NaBeP in P6₃/mmc, #194 by HSE06+D3 => average volume per atom 15.9 Å3/atom